We ran SevenNet-l3i5 (machine-learned potential) on monoclinic LuInNb2O8 (space group Cm) and found that its Voigt–Reuss–Hill shear modulus is 39.61 GPa, its Young's modulus (Voigt–Reuss–Hill average) is 108.7 GPa, its ν_VRH is 0.372, its polycrystalline P-wave velocity is 5.909 km/s, its shear sound speed (polycrystalline) is 2.670 km/s and its elastic-constant Debye temperature T_D is 363.2 K.
When ScPtCuZn (space group I-4m2) (on the lattice of ScPtPdZn) is calculated with HSE06, the calculated band gap is 0.00 eV.
We ran HSE06 on FeCd2Ag (space group P4/mmm) (+2% biaxial strain in the (001) plane) (remark: doubtful; without LO-TO splitting) and found that its highest Γ-point phonon frequency is 175 cm⁻¹.
We ran r2SCAN on rhombohedral TiVMo2O6 (space group R3) (+3.6% biaxial (0001) strain at constant perpendicular cell length) (remark: doubtful: the cells may be in different spin or electronic states, so their differences needn't come from the stated change) and found that its mean nearest-neighbour distance is 2.077 Å, its distance from oxygen to the closest atom in its first coordination shell is 2.052 Å and its maximum distance from O to its first-shell neighbors is 2.138 Å.
When tetragonal KNaCdTe2 (space group I-4m2) is calculated with vdW-DF3-opt1, the harmonic mean of the directional hole effective masses is 0.270 m_0, the Voigt–Reuss–Hill shear modulus is 5.11 GPa, the Young's modulus (Voigt–Reuss–Hill average) is 14.16 GPa, the elastic stiffness constant C11 is 40.55 GPa and the elastic stiffness constant C12 is 11.06 GPa.
We ran PBEsol on orthorhombic La2Co4Bi3As (space group Amm2) and found that its density of electronic states g(E) within roughly 0.2 eV on either side of the Fermi level is 0.836 states/eV per atom, its spin polarization around the Fermi energy is -43.71 % and its largest atomic spin magnetic moment is 0.689 μB.
We ran HSE06 on orthorhombic Mg2CdSe2Te (space group Cmc21) and found that its calculated band gap is 2.78 eV.
We ran HSE06 on rhombohedral Sc2S3 (space group R-3c) ((11-20) biaxial strain, ε = -0.8%) and found that its calculated band gap is 2.54 eV. When unstrained Sc2S3 (Fddd) is measured, the band gap is 2.8 eV.
When monoclinic Sn3GeSe4 (space group Pm) (-2.25% strain applied along the [010] axis) is calculated with r2SCAN+rVV10, the maximum distance from Se to its first-shell neighbors is 2.800 Å and the mean lateral strain ε_lat is 1.035 %.
We ran PBEsol on CdMgZn2Te4 (space group I-4) and found that its low-frequency dielectric constant is 10.6.
When cubic Be4Se3O (space group P-43m) is calculated with GFN1-xTB (tight binding), the V/N is 14.8 Å³/atom.
When cubic NbNiSn (space group F-43m) (P = 4.5 GPa) is calculated with r2SCAN+rVV10, the V/N is 17.1 Å³/atom.
When Mn2AlB2 MAB phase (space group Cmmm) (+3% biaxial strain in the (001) plane) is calculated with PBEsol, the magnetic moment per atom is 0.20 μB per atom.
When rhombohedral SrCaO2 (space group R-3m) is calculated with vdW-DF-C09, the bulk modulus is 110 GPa.
We ran PBEsol on rhombohedral La2PTe (space group R-3m) (cell parameters taken from La2AsTe) (remark: without LO-TO splitting) and found that its highest Γ-point phonon frequency is 239 cm⁻¹.
When monoclinic Au2AsPO8 (space group C2) (+2.4% strain applied along the [010] axis) is calculated with DD-RSH-CAM, the calculated direct gap E_g,dir is 5.412 eV.
We ran SevenNet-l3i5 (machine-learned potential) on monoclinic In5Sn (space group C2/m) and found that its minimum optical phonon frequency ω_min at the Γ point (imaginary modes negative) is -26.43 cm⁻¹.
We ran OFR2 on cubic BaCu2 (space group Fd-3m) (cell parameters taken from BaPd2) and found that its density of electronic states g(E) within roughly 0.2 eV on either side of the Fermi level is 0.357 states/eV per atom.
We ran r2SCAN on tetragonal Pb2CrO4 (space group I4/mmm) and found that its enthalpy of formation is -1.56 eV per atom.
We ran PET-OMat-S (machine-learned potential) on YNi4Sn (space group Cmmm) (remark: without LO-TO splitting) and found that its highest Γ-point phonon frequency is 308 cm⁻¹.
We ran AM05 on orthorhombic CaO2 (space group Cmcm) ((001) biaxial strain, ε = +3%) and found that its energy relative to the unstrained structure is 9.389 meV/atom and its ⟨σ_∥⟩ (tension positive) is 3.387 GPa.
When monoclinic Zn3AsBr3 (space group Pm) is calculated with r2SCAN, the lattice constant a is 6.700 Å, the b-axis lattice constant is 4.101 Å, the c is 7.001 Å, the density ρ is 4.409 g/cm3, the mean nearest-neighbour distance is 2.434 Å and the conventional unit-cell parameter β is 90.64 deg.
We ran r2SCAN on monoclinic SrCu2Sn2 (space group C2/m) (+2% strain along the [001] axis, no transverse cell relaxation) and found that its mean nearest-neighbour distance is 2.731 Å, its distance from strontium to the closest atom in its first coordination shell is 3.203 Å and its maximum distance from Sr to its first-shell neighbors is 3.858 Å.
We ran rVV10 on orthorhombic Lu2S3 (space group Pnma) and found that its minimum optical phonon frequency ω_min at the Γ point (imaginary modes negative) is 42.81 cm⁻¹.